First-principles data

Within r²SCAN, a neutral Ga-on-As antisite (site 3 of 6) in In6GaPAs6 [P1] (42-atom cell) is found to have an average outward displacement of the defect's nearest neighbors of -0.006 Å and a maximum displacement of a host atom from its unrelaxed position of 0.086 Å. Within r²SCAN, a neutral missing palladium atom (site 2 of 2) in Sc5Pd4Zn [P4/mmm] (40-atom supercell) is found to have an average outward displacement of the defect's nearest neighbors of -0.040 Å and a maximum displacement of a host atom from its unrelaxed position of 0.145 Å.